formula; symmetry; case; theory; remark; result
Co2Cu2Al3; Cm; neutral Al-on-Co antisite (13-fold site), 35-atom cell; r²SCAN+rVV10; -; "electronic density of states near the Fermi level (within about 0.4 eV) 0.389 states/eV per atom; spin polarization near the Fermi level -33.34 %; total spin moment per cell 10.35 μB; maximum spin magnetic moment on a single atom 1.464 μB"
zirconium gallium nitride Zr10Ga6N; #162; neutral point defect V(Zr) (site 3 of 3), 34-atom cell; PBEsol; -; electronic density of states near the Fermi level (within about 0.4 eV) 0.815 states/eV per atom
Rh-Al compound Rh7Al; #225; point defect Au(Rh) (next to 2 Al and 10 Rh), 1 in 28; LDA; -; electronic density of states near the Fermi level (within about 0.4 eV) 1.030 states/eV per atom
magnesium bismuth nitride Mg6Bi2N; #225; -; r2SCAN; doubtful; electronic density of states near the Fermi level (within about 0.4 eV) 0.343 states/eV per atom
IrCo3Te8; C2/m; -; HSE06; -; electronic density of states near the Fermi level (within about 0.4 eV) 0.362 states/eV per atom
Pt-Zn-Ga compound Pt2ZnGa2; #164; point defect Cu(Zn), 1 in 6; r2SCAN; -; electronic density of states near the Fermi level (within about 0.4 eV) 0.303 states/eV per atom
Co-Ag-Al compound Co2AgAl; #187; point defect Pb(Ag), 1 in 9; PBEsol; -; "electronic density of states near the Fermi level (within about 0.4 eV) 1.130 states/eV per atom; spin polarization near the Fermi level -44.62 %; maximum spin magnetic moment on a single atom 0.998 μB"
calcium nickel ruthenium germanide CaNiRuGe2; #119; point defect Cu(Ru), 1 in 5; r2SCAN; -; electronic density of states near the Fermi level (within about 0.4 eV) 0.452 states/eV per atom
TaMoS2Te2; Pm; -; OFR2; -; electronic density of states near the Fermi level (within about 0.4 eV) 0.563 states/eV per atom
Ir-Rh-Al compound Ir3RhAl6; #156; neutral point defect V(Ir) (site 2 of 3), 30-atom cell; HSE06; -; electronic density of states near the Fermi level (within about 0.4 eV) 0.364 states/eV per atom
Pt3Pd13; Amm2; neutral He interstitial, 32-atom cell; HSE06; -; electronic density of states near the Fermi level (within about 0.4 eV) 1.159 states/eV per atom
CaCu5-type Pt5Sr; -; neutral point defect V(Pt) (8-fold site), 36-atom cell; LDA; -; electronic density of states near the Fermi level (within about 0.4 eV) 0.756 states/eV per atom
tungsten vanadium iridium oxide WV2IrO8; #44; -; PBEsol; -; "electronic density of states near the Fermi level (within about 0.4 eV) 0.355 states/eV per atom; spin polarization near the Fermi level 56.12 %; maximum spin magnetic moment on a single atom 0.989 μB"
Mg-Pd-Au compound MgPd3Au12; #123; -; PBEsol; -; electronic density of states near the Fermi level (within about 0.4 eV) 0.334 states/eV per atom
BaCaAg2Zn2; C2/m; Mg substituting for Ca, 1 in 4; r2SCAN; -; electronic density of states near the Fermi level (within about 0.4 eV) 0.565 states/eV per atom
NiB; Cmcm; Br substituting for B, 1 in 12; AM05; -; electronic density of states near the Fermi level (within about 0.4 eV) 0.416 states/eV per atom